DFT results

PET-OMat-S (machine-learned potential) run on Ir-Cd compound Ir4Cd (space group R-3m), (0001)-plane biaxial strain: -1.5% finished: energy relative to the unstrained cell = 12.34 meV/atom, mean in-plane stress, positive in tension = -8.790 GPa
GFN1-xTB (tight binding) run on HfTi5N6 (hafnium titanium nitride) (space group P2/m), (001)-plane biaxial strain: -3.6% finished: energy relative to the unstrained cell = 32.08 meV/atom, mean in-plane stress, positive in tension = -16.89 GPa
CHGNet 0.3.0 (machine-learned potential) run on Bi2RuFeO6 (space group R3), -1.6% uniaxial strain along [0001] finished: energy relative to the unstrained cell = 0.613 meV/atom, uniaxial stress, positive in tension = -0.906 GPa
MACE-MPA-0 (machine-learned potential) run on CuPt-ordered Ga0.5Al0.5As, -1.5% uniaxial deformation along [0001] finished: energy relative to the unstrained cell = 1.980 meV/atom, uniaxial stress, positive in tension = -1.793 GPa
PET-OMat-S (machine-learned potential) run on Li-Pt compound LiPt7 (space group Fm-3m), -0.8% uniaxial deformation along [110] finished: energy relative to the unstrained cell = 0.618 meV/atom, uniaxial stress, positive in tension = -1.696 GPa
vdW-DF-C09 run on MoSSe (space group P-6m2), +3% biaxial strain in the (0001) plane, other dimensions held finished: energy relative to the unstrained cell = 25.24 meV/atom, mean in-plane stress, positive in tension = 6.757 GPa
DFT (PBEsol) run on Al2BInP4 (space group P3m1), +0.75% uniaxial deformation along [0001] finished: energy relative to the unstrained cell = 0.637 meV/atom, uniaxial stress, positive in tension = 1.440 GPa
BKS (force field) run on SiO2 (space group P6222), +2% biaxial strain in the (10-10) plane finished: energy relative to the unstrained cell = 7.972 meV/atom, mean in-plane stress, positive in tension = 4.601 GPa
SevenNet-0+D3(BJ) (machine-learned potential) run on Bi4Sb2Te5Se (space group P3m1), +2% biaxial strain in the (0001) plane finished: energy relative to the unstrained cell = 3.161 meV/atom, mean in-plane stress, positive in tension = 0.778 GPa
DFT (PBEsol) run on GeO6Si2 (space group C2), (001)-plane biaxial strain: -0.8% finished: energy relative to the unstrained cell = 0.636 meV/atom, mean in-plane stress, positive in tension = -0.610 GPa
DFT (PBE) run on ordered MgS0.5Te0.5 (space group P3m1), (11-20)-plane biaxial strain: -1.2% finished: energy relative to the unstrained cell = 1.601 meV/atom, mean in-plane stress, positive in tension = -0.736 GPa
CHGNet 0.3.0 (machine-learned potential) run on CaCu5-type Co5La (space group P6/mmm), (0001)-plane biaxial strain: +2% finished: energy relative to the unstrained cell = 5.402 meV/atom, mean in-plane stress, positive in tension = 3.079 GPa